compound	space group	functional	remark	formation energy from the elements [eV/atom]
tetragonal B₄P₂AsSb	P4̄m2	TPSS	-	-0.02
MoNi2Al3	P4/mmm	hybrid DFT (HSE06)	doubtful: it includes the strain energy of another functional's geometry	-0.52
TaTi2Co9	P-3m1	DFT (PBEsol)	-	-0.29
trigonal Co₂Zn₂Si	P3̄m1	DFT (r2SCAN)	-	-0.09
cubic NbAgCo₄	F4̄3m	optPBE-vdW	-	0.01
InGa3Sb3As	Pmm2	DFT (r2SCAN)	-	-0.25
tetragonal YGa₄N₅	I4/m	RPA@r2SCAN	-	-0.45
FrRbLuInI6	F-43m	DFT (LDA)	doubtful: it includes the strain energy of another functional's geometry	-1.45
Ba3AlO4F	I4/mcm	r2SCAN+D3(BJ)-ATM	-	-3.31
Al4Se4BrClI2	P1	r2SCAN+D3(BJ)-ATM	-	-1.14
Ag2GeCdCl6	R3	DFT (r2SCAN)	-	-0.90
LaScPt2	Amm2	hybrid DFT (HSE06)	-	-1.24